Computed values

bare Rh(111), surface Rh atom (bonded to 9 Rh, and to Ru of the adsorbate; level with the adsorbate-free surface's top heavy atom; one of 3 alike) beside reacted RuCp2 (split into C5H5Ru (on Rh) and C5H5 (on Rh)), coverage 1.01 per nm²
functional: RPBE ΔSCF on r2SCAN+rVV10 geometries
remark: its lab check passed, but had no case like this; other products may be lower
Rh 3d5/2 binding energy (referenced to the Fermi level, calibrated to one measured line): 307.04 eV
ΔBE(Rh 3d5/2) vs. the substrate peak: -0.18 eV